{"formula": "MgRuIrGa", "sg": "F-43m", "xc": "DFT-r2SCAN", "mass per unit volume [g/cm³]": 11.45, "average nearest-neighbour interatomic distance [Å]": 2.632, "cell parameter a [Å]": 6.079, "mean Ga-site bond distance (CN = 8) [Å]": 2.632}
{"formula": "GeIn₂S₂Te₂", "sg": "R3m", "xc": "HISS", "electronic DOS in a window of about ±0.2 eV centered on the Fermi energy [states/eV per atom]": 0.211}